Simulation summary

crystal  symmetry  case  functional  result
La2MoO6  P21/c, no. 14  vanadium at the molybdenum position, 1-in-4 replacement  r2SCAN  a-axis length 5.545 Å; lattice parameter b 6.285 Å; length of lattice vector c 9.035 Å; average distance from the dopant site to its 6 nearest neighbors 1.867 Å; per-atom volume change ΔV/V_0 -1.276 %
Y8PtSe3S4  R-3m, no. 166  neutral selenium vacancy defect, supercell of 32 atoms  r2SCAN  mean radial displacement of the defect's first coordination shell (positive outward) -0.056 Å; largest host-atom relaxation distance 0.068 Å